compound  case  functional  remark  free-surface segregation energy, ΔE_seg^FS, relative to substitutional solute in bulk Cu, with the solute where cleavage leaves it (negative = segregation favored) [eV]
Mg at the Σ3 (112)[1-10] symmetric tilt grain boundary in fcc Cu  one solute atom per 0.63 nm²  DFT-r2SCAN  not checked against measurements  -0.42